DFT results

In3GaN2As2 in Cm, (010) in-plane biaxial strain of -1% by HSE06 → mean atomic volume 20 Å3/atom
Co3Si in Pm-3m, (111) in-plane biaxial strain of +1.5% by AM05 (remark: without LO-TO splitting) → highest Γ-point phonon frequency 352 cm⁻¹
K2CaZnF6 in Fm-3m by GGA-PBEsol → electron effective mass m* 0.53 m_0
ZrNb2 in Cmcm by r²SCAN → mean atomic volume 20 Å3/atom